Simulation summary

Compound & System & Method & Remark & ¹⁷O quadrupolar coupling constant C_Q [MHz] \\
\hline
low-density non-crystalline InGaZnO4 (mass density 5.53 g/cm³) & O atom (bonded to 2 Ga and 1 Zn at 1.87 to 1.97 Å), no defects, quench #3 & LAK on r²SCAN geometries & such values missed their lab check; a learned potential made the glass & 4.61 \\